clean amorphous HfO<sub>2</sub> surface, recoil ejection of O from the surface, kick along the outward normal to the O atom, which has 3 O-Hf bonds to the surface and lies 1.21 Å below the highest atom, 1.19 nm² cell at 0 K / DFT-r2SCAN (remark: a learned potential made the glass; on a coarse k-mesh that may miss the band edges) / calculated band gap E<sub>g</sub> of the slab prior to recoil: 4.30 eV
NH<sub>2</sub>/NH-terminated β-Si<sub>3</sub>N<sub>4</sub>(0001) (6.0 NH<sub>2</sub>/nm², 6.0 NH/nm²), etch step (*N)2(*NH)Si(OCH3) + HF(g) + H2O(g) → (*N)2SiF(OCH3)···*NH2 + H2O(g) (HF adding across the Si-N back bond (to *NH), with H2O as the proton's relay), 1.50 nm² cell / rev-vdW-DF2//r2SCAN+rVV10 (remark: not checked against measurements) / total adsorption energy of the two co-adsorbed reactants (negative for exothermic adsorption): -1.33 eV
cleavage of the Si–N bond in the silicon nitride model cluster Si(NH<sub>2</sub>)<sub>3</sub>-NH<sub>2</sub> by aqueous HF<sub>2</sub>⁻ in the presence of NH<sub>4</sub>⁺, 3 further explicit waters, etchant at 1 mol/L, its parts already together, associative path / ωB97M-V/SMD//B3LYP-D4 (remark: this method missed its lab check) / relative free energy of the second transition structure (H transfer) at 25 °C, with the sum of the isolated reactants set to zero: -21.9 kJ mol⁻¹ / Gibbs free energy of the third intermediate (adduct) relative to the separated reactants at 25 °C: -35.7 kJ mol⁻¹
Y solute at the Σ7(21-30)[0001] STGB in hcp Ru, one solute atom per 0.61 nm² / DFT-PBEsol (remark: the same calculation in r2SCAN missed its lab check) / segregation energy at the preferred site with respect to the substitutional position in bulk Ru (negative = exothermic): -3.31 eV
an extra Rh atom in amorphous Ge2As3Se5, charge 0, mean over cells / PBEsol on r2SCAN geometries (remark: not checked against measurements; a learned potential made the glass; charge or spin leaves the guest in some cells; the guest binds to a flaw of the glass in some cells; the glass settles at the lowest site, which raises the barrier) / barrier to diffuse 10 Å from its lowest-energy site: 1.60 eV
ordered Hf<sub>0.5</sub>Zr<sub>0.5</sub>O<sub>2</sub> [Pc, no. 7], vacancy–Mg complex (V<sub>O</sub>–Mg<sub>Hf</sub>), on the O site with 2 Hf + 1 Zr neighbours at a mean 2.11 Å, net spin 0 μB at charge +2 and 1 μB at charge +1 / DD-r2SCAN (remark: one charge is never the lowest (negative U); one vibration describes it poorly; the host also self-traps holes; from an extrapolated curve; such barriers missed their lab check, and real ones can be far lower) / Marcus hole-capture barrier, q = +1: 0.36 eV
amorphous Si2N2O with 1.7 NH2, 3.4 OH and 3.4 NH per nm², C atom (in CH3O3S, which has no bond to the surface; bonded to 3 H and S) of reacted MeSO3H (split into CH3O3S (with no bond to the surface) and H (on N)), coverage 0.85 per nm² / r2SCAN+rVV10 (remark: one small patch, and a learned potential made the glass; the surface is metastable, as it has a lower form; other products may be lower) / bond distance R(C–H): 1.09 angstrom / bond distance R(C–S): 1.77 angstrom / vertical distance above the highest heavy atom of the adsorbate-free surface: 2.6 angstrom
first-order saddle point of the gas-phase ligand-exchange reaction PtF<sub>6</sub> + SiH<sub>3</sub>N(CH<sub>3</sub>)<sub>2</sub> -> Pt(N(CH<sub>3</sub>)<sub>2</sub>)F<sub>5</sub> + SiH<sub>3</sub>F, triplet path, step 2 of 2 / ωB97X-D3(BJ) / length of the Pt–F bond that is cleaved in the reaction: 2.36 angstrom / Mayer bond order of the Pt–F bond broken in the reaction: 0.13 / length of the Si–N bond that is cleaved in the reaction: 4.10 angstrom / Mayer bond order of the Si–N bond broken in the reaction: 0.00 / platinum–nitrogen distance for the bond that the reaction forms: 2.44 angstrom / bond order (Mayer) of the Pt–N bond formed on going from reactants to products: 0.33
alpha-quartz silica [P3<sub>2</sub>21, no. 154], vacancy–C complex (V<sub>O</sub>–C<sub>Si</sub>), net spin 0 μB at charge -2 and 1 μB at charge -3, in a metastable form at charge -2 / DFT-HSE06 (remark: it has rearranged away from the named sites; an unsure charge correction) / charge-state transition level (2−/3−) referenced to the VBM: 7.49 eV / charge-state transition level (2−/3−) under the CBM: 0.34 eV
ScF<sub>3</sub>(100) slab at its fivefold-coordinated site, reaction Sc(NMe3)* + NMe3(g) → Sc(NMe3)2* at a top Sc atom (originally bonded to 5 F), 1.62 nm² cell / rev-vdW-DF2//r2SCAN+rVV10 (remark: not checked against measurements; a state may be metastable; includes a rearrangement of the surface) / reaction energy of the ligand's uptake: 0.71 eV
hydroxylated α-Al<sub>2</sub>O<sub>3</sub>(0001) with a bridging OH density of 15.3 nm⁻², band of the bend of OH bonded to two Al (mixed with the Al-O stretch of OH bonded to two Al; the 3rd highest in wavenumber of 3 such; one mode per cell) at the reacting site after the step Ru(chd)(CO)3 → Ru(chd)(CO)2* + CO (chd = 1,3-cyclohexadiene), 1.4 nm² cell / r2SCAN+rVV10 (remark: not checked against measurements; the product may have lower forms; less sure, as it couples to atoms that were held) / I<sub>IR</sub> per cell (E ⊥ surface): 0.2 km/mol
monoclinic zirconia, interstitial C (C<sub>i</sub>), net spin 1 μB at charge -3 and 0 μB at charge -4, in a metastable form at charge -4 / HSE06 + one-dimensional multiphonon theory (remark: one charge is never the lowest (negative U); the same atoms are lower as another defect; the repulsion is overstated; such values missed their lab check badly, and real capture can be far faster) / direct multiphonon-emission cross section for conduction-band electron capture at 300 K, q = -3: 1.6e-19 cm² / direct multiphonon-emission cross section for conduction-band electron capture at 150 K, q = -3: 5.3e-21 cm² / direct multiphonon-emission cross section for conduction-band electron capture at 450 K, q = -3: 7.1e-19 cm² / nonradiative electron capture coefficient at 300 K, direct multiphonon emission, for a center initially in charge state -3: 1e-12 cm³/s / local Arrhenius activation energy of the electron-capture cross-section σ<sub>n</sub> at about 300 K, trap charge -3 before capture: 0.11 eV
bilayer of HfSSe (Se-Hf-S from the bottom) on HfSSe (S-Hf-Se from the bottom) sliding from AbC AcB to AbC BaC stacking, sites lettered from the bottom, anions in capitals / rev-vdW-DF2 (remark: the same calculation in r2SCAN+rVV10 missed its lab check; sensitive to the choice of valence shells) / domain wall (DW) width (shear type, Frenkel-Kontorova estimate): 4.37 nm
amorphous 1:4:1 indium-gallium-zinc oxide, O atom (bonded to 3 Ga at 1.84 to 2.13 Å), defect-free, quenched sample 8 / DFT-r2SCAN (remark: such values missed their lab check; a learned potential made the glass) / ¹⁷O C_Q: 6.03 MHz / asymmetry parameter η of the electric field gradient tensor: 0.38
tetragonal P42/nmc ZrO<sub>2</sub> with Ga substituting 6.25% of the cation sites and charge-compensating vacancies on 1.56% of the O sites, clamped to the polar phase's (001) plane at -2% biaxial strain, in its own lowest orientation, one quasi-random Zr30Ga2O63 cell / HSE06 on r2SCAN+rVV10 geometries (remark: the same calculation in r2SCAN+rVV10 missed its lab check) / relative energy with respect to the ferroelectric Pca2_1 film: -8.6 meV per formula unit
amorphous In-Ga-Zn oxide (In:Ga:Zn = 3:1:1), O atom (bonded to 3 In and 1 Zn; 2.81 Å from the defect) at an O vacancy holding one H (charge -1; as H on metal; the missing O was bonded to 2 In and 2 Zn; nearest metals Zn at 1.9 Å, In at 2.2 Å, In at 2.3 Å, Zn at 2.3 Å and Zn at 3.0 Å) / LAK on r2SCAN geometries (remark: such values missed their lab check; a learned potential made the glass; it may ionize in a larger cell; metals trap two of the electrons, and in HSE06 such forms are almost never as stable as charge +1) / ¹⁷O C_Q: 2.92 MHz
bare β-Ga2O3(010), band of the rock of CH3 bonded to Si (mixed with the antisymmetric Si-C stretch of CH3 bonded to Si; the 2nd highest in wavenumber of 3 such; 2 modes per cell) at the reacting site after the step SiMe3(NMe2) → SiMe3* + NMe2*, 1.4 nm² cell / DFT-PBEsol (remark: such values missed their lab check in r2SCAN+rVV10; the product may have lower forms) / harmonic freq. (intensity-weighted avg.): 728 cm⁻¹
Si [Fd-3m], interstitial H at the 90° Shockley partial, Burgers vector 1/6⟨112⟩, line along ⟨110⟩, glide plane (111), core structure: glide set, with the single-period reconstruction, one defect per 15.4 Å of line / HSE06 on r2SCAN geometries (remark: the same calculation in r2SCAN missed its lab check; the clean core has a lower form, which was corrected for) / defect–dislocation interaction energy at E<sub>F</sub> = E<sub>g</sub>/2 above the VBM, attraction counted as positive, charge 0 at the core and +1 in bulk: 0.62 eV / E<sub>b</sub> to the dislocation (q = +1, E<sub>b</sub> > 0 attractive): 0.43 eV / E<sub>b</sub> to the dislocation (q = -1, E<sub>b</sub> > 0 attractive): 0.90 eV
anatase TiO<sub>2</sub>(101) with a fluorinated surface of 5.2 terminal and 5.2 bridging F per nm², etch step *TiF + *O + HF(g) + H2O(g) → *TiF-F + *O-H + H2O(g), where F is shared with Ti (HF splitting its H-F bond over TiF and O, with H2O as the proton's relay), at a site with one Ti that starts bonded to O at 1.86, O at 1.93, O at 1.93, O at 1.96, O at 2.00 and F at 1.98 Å, 1.16 nm² cell / rev-vdW-DF2//r2SCAN+rVV10 (remark: not checked against measurements; a barrierless path may exist; a higher saddle may lie on the way; the product is barely a minimum; the saddle covers only a later part of the step; the saddle covers only part of the step) / activation energy of the reverse reaction starting from the adsorbed products: 0.00 eV
a shorted capacitor of wurtzite Al0.67Sc0.33N (0001) between Ti-ended TiN(111) electrodes, 8 cation planes thick, ordered alloy with zigzag chains of the rarer cation, rock-salt TiN strained to fit the film, abrupt single-domain model, with Ru in place of the metal of the electrode's first plane at its top interface, polarized toward the top interface, at the interface that the polarization points toward / r2SCAN+rVV10 (remark: not checked against measurements; the electrode is strained by up to 5.6%) / d<sub>int</sub> (last cation plane of the film to first plane of the electrode): 2.42 angstrom / corrugation of the electrode plane nearest the film: 0.72 angstrom / area-normalized Bader charge of the adjacent half-electrode: -4.60 e/nm² / mean Bader charge on the outermost nitrogen atoms of the film: -2.19 e / greatest out-of-plane protrusion of the film's N atoms past its interfacial cation layer: -0.35 angstrom
wurtzite GaN [P63mc], Si on Ga's site next to Zn on Ga's site, charge 0, C1 symmetry, local vibrational mode: the highest of 8, mainly a stretch of N-Si / PBEsol at r2SCAN's lattice / wave number within the harmonic approximation: 809 cm⁻¹
cubic Mo (molybdenum) [Im-3m, no. 229], brittle cleavage along a (100) sheet of Al solutes occupying Mo lattice sites, 2.52 Al per nm² or 1 per 4 primitive cells of the plane, neutral cell, cut between atomic planes 1.58 Å apart / DFT-r2SCAN (remark: r2SCAN probably overstates the clean faces' magnetism) / largest site magnetic moment with the two halves pulled rigidly apart by 2.2 Å: 0.57 μB / maximum local magnetic moment at large rigid separation: 0.95 μB
tetragonal P42/nmc Hf<sub>0.5</sub>Zr<sub>0.5</sub>O<sub>2</sub> with Sr substituting 6.25% of the cation sites and charge-compensating vacancies on 3.12% of the O sites, clamped to the polar phase's (001) plane at +2% biaxial strain, in its own lowest orientation, one quasi-random Hf15Zr15Sr2O62 cell / r2SCAN+rVV10 (remark: the tetragonal cell is distorted, and is tetragonal only on average) / mean BEC of Sr: 2.60 e / mean BEC of Hf: 5.19 e / mean BEC of Zr: 5.28 e / mean BEC of O: -2.62 e
amorphous 4:1:1 indium-gallium-zinc oxide, O atom (bonded to 2 In and 1 Zn at 1.84 to 2.06 Å), defect-free, quenched sample 6 / HSE06 on r2SCAN geometries (remark: such values missed their lab check; a learned potential made the glass) / ¹⁷O C_Q: 5.72 MHz